Crystal & Space group & System & Theory & Result \\
\hline
Sr$_{3}$Pt$_{2}$Sb$_{3}$ & Cmcm & - & r2SCAN+rVV10 & states at Fermi level with spin-orbit coupling 0.29 per eV per atom \\
KTlAg$_{2}$Cl$_{6}$ & R3 & - & r2SCAN+rVV10 & electron density of states mass 0.69 m_e; effective density of conduction states at 300 K 1.5e+19 per cm³; distance to the next conduction band 2.56 eV; hole mass 2.0 m_e; hole density of states mass 7.5 m_e; effective density of valence states at 300 K 5.2e+20 per cm³ \\
Rb$_{2}$NaScCl$_{6}$ & Fm$\bar{3}$m & - & HSE06 & calculated band gap 5.54 eV \\
Ni$_{2}$SnP & Pnma & - & r2SCAN & colour CIELAB (L*) 80; colour CIELAB (a*) 2; colour CIELAB (b*) 6; colour CIELAB (C*) 6 \\
Hf$_{2}$Mn$_{7}$ & C2/m & - & r2SCAN & plasma frequency 1.65 eV; rms Fermi velocity 1.33 ×10⁵ m/s; resistivity times mean free path 27.3 ×10⁻¹⁶ Ω m²; lowest plasma frequency 1.29 eV; highest plasma frequency 1.94 eV; resistivity times mean free path along best axis 19.7 ×10⁻¹⁶ Ω m² \\
LiOsWO$_{6}$ & P4$_{2}$nm & Mössbauer hyperfine parameters of 189Os & r2SCAN & isomer shift against a source of ¹⁸⁹Ir (Os) -0.13 mm/s \\
La3MgO & Pm-3m & - & r2SCAN+rVV10 & formation energy -1.33 eV per atom \\
ScNiIr & Imma & - & r2SCAN & resistivity times mean free path along worst axis 12.2 ×10⁻¹⁶ Ω m² \\